Simulation summary

Task: estimate the RPBE on rescaled r²SCAN geometries result for Nᵢ in Ti₂AlC (P6₃/mmc, No. 194) (1 bar N₂ atmosphere, in the absence of compound formation) (remark: not checked against measurements; beyond the dilute limit, so only a formal value).
Answer: base-10 logarithm of the solid solubility of nitrogen at 100 °C in atoms per matrix atom 5.8, base-10 logarithm of the solid solubility of nitrogen at 400 °C in atoms per matrix atom 0.9 and base-10 logarithm of the solid solubility of nitrogen at 800 °C in atoms per matrix atom -1.2

Task: estimate the r2SCAN result for N bound to a monovacancy in silver (Fm3̄m, No. 225) (exposed to NH₃ and H₂ at 1 bar each, equilibrium vacancy population, compound formation suppressed) (remark: not checked against measurements; a site further from the vacancy may bind it more).
Answer: base-10 logarithm of the solid solubility of nitrogen at 100 °C in atoms per matrix atom -58.8, base-10 logarithm of the solid solubility of nitrogen at 400 °C in atoms per matrix atom -31.4 and base-10 logarithm of the solid solubility of nitrogen at 800 °C in atoms per matrix atom -18.5

Task: estimate the PBEsol on rescaled r²SCAN geometries result for Nᵢ in tungsten carbide (P6̄m2, No. 187) (host C forced off its site and replaced there by N, exposed to 1 bar N₂ gas, compound formation suppressed) (remark: not checked against measurements).
Answer: base-10 logarithm of the solid solubility of nitrogen at 100 °C in atoms per matrix atom -56.0, base-10 logarithm of the solid solubility of nitrogen at 400 °C in atoms per matrix atom -33.2 and base-10 logarithm of the solid solubility of nitrogen at 800 °C in atoms per matrix atom -22.7

Task: estimate the r²SCAN+rVV10 on rescaled r²SCAN geometries result for Nᵢ in niobium monocarbide (Fm3̄m, No. 225) (NH₃/H₂ atmosphere at 1 bar per gas, in the absence of compound formation) (remark: not checked against measurements; the defect's cell may have distorted, which slightly raises its energy).
Answer: base-10 logarithm of the solid solubility of nitrogen at 100 °C in atoms per matrix atom -55.2, base-10 logarithm of the solid solubility of nitrogen at 400 °C in atoms per matrix atom -29.4 and base-10 logarithm of the solid solubility of nitrogen at 800 °C in atoms per matrix atom -17.3

Task: estimate the PBEsol on rescaled r²SCAN geometries result for Nᵢ in Ta₂AlC (P6₃/mmc, No. 194) (1 bar N₂ atmosphere, in the absence of compound formation) (remark: not checked against measurements; beyond the dilute limit, so only a formal value).
Answer: base-10 logarithm of the solid solubility of nitrogen at 100 °C in atoms per matrix atom 15.8, base-10 logarithm of the solid solubility of nitrogen at 400 °C in atoms per matrix atom 6.4 and base-10 logarithm of the solid solubility of nitrogen at 800 °C in atoms per matrix atom 2.2